compound	system	theory	remark	result
fluorinated monoclinic HfO2(001), with 7.6 bridging F per nm²	recoil ejection of Hf from the surface, kick along the outward normal to the Hf atom, which has 4 Hf-O and 2 Hf-F bonds to the surface and lies 1.13 Å below the highest atom, 1.06 nm² cell at 0 K, one trajectory after a recoil of 17.35 eV, the departing fragment being the kicked atoms with any ligands that hung on them, less any that have broken away	r2SCAN molecular dynamics	may be off, as the trajectory didn't conserve energy well	backward pull on the departing fragment at 13.72 fs 6.40 eV/Å; backward pull on the departing fragment at 25.44 fs 5.28 eV/Å; backward pull on the departing fragment at 41.09 fs 4.48 eV/Å; backward pull on the departing fragment at 58.63 fs 4.98 eV/Å; backward pull on the departing fragment at 76.63 fs 6.52 eV/Å; backward pull on the departing fragment at 103.55 fs 5.04 eV/Å
pristine Al(110) after an uptake of 2.2 O atoms nm⁻²	recoil ejection of AlO from the surface, whole AlO group kicked away from the surface along its normal, ligands shared with neighbours included, 6 Al-Al, 1 Al-O and 2 O-Al surface bonds, Al 1.29 Å below the topmost atom, 0.90 nm² slab cell at 0 K, single trajectory, 8.59 eV recoil, fragment = kicked atoms and clinging ligands, less whatever has broken away	r2SCAN molecular dynamics	-	backward pull on the departing fragment at 108.7 fs -3.02 eV/Å; backward pull on the departing fragment at 147.5 fs 0.29 eV/Å; backward pull on the departing fragment at 150.5 fs 0.27 eV/Å; backward pull on the departing fragment at 153.5 fs 0.22 eV/Å; backward pull on the departing fragment at 156.5 fs 0.20 eV/Å
fluorinated α-Al2O3(0001), with 15.3 bridging F per nm², then modified (O replaced by 2 F: 0.7 per nm²)	recoil ejection of AlF from the surface, 17.78 eV recoil of AlF as a whole along the outward surface normal, 3 Al-F bonds to the surface, Al 1.63 Å below the highest atom, 1.37 nm² cell, 0 K, single trajectory, departing fragment = kicked atoms plus any ligands still attached, minus any atoms that broke away	r2SCAN molecular dynamics	-	backward pull on the departing fragment at 6.27 fs 6.59 eV/Å; backward pull on the departing fragment at 12.79 fs 8.38 eV/Å; backward pull on the departing fragment at 20.15 fs 7.65 eV/Å; backward pull on the departing fragment at 29.85 fs 6.03 eV/Å; backward pull on the departing fragment at 43.74 fs 1.98 eV/Å; backward pull on the departing fragment at 59.68 fs 1.78 eV/Å
pristine W(110) after an uptake of 3.5 H atoms nm⁻²	recoil ejection of WH from the surface, WH incl. shared ligands, outward surface-normal recoil of 10.88 eV (one trajectory), 10 W-W and 2 H-W surface bonds, W 1.06 Å below the top atom, 0.85 nm² cell, 0 K, fragment: kicked atoms plus attached ligands, detached ones removed	r2SCAN molecular dynamics	-	backward pull on the departing fragment at 16.19 fs 3.45 eV/Å; backward pull on the departing fragment at 31.59 fs 3.42 eV/Å; backward pull on the departing fragment at 51.39 fs 3.73 eV/Å; backward pull on the departing fragment at 71.19 fs 3.60 eV/Å; backward pull on the departing fragment at 97.04 fs 2.77 eV/Å; backward pull on the departing fragment at 131.55 fs 2.01 eV/Å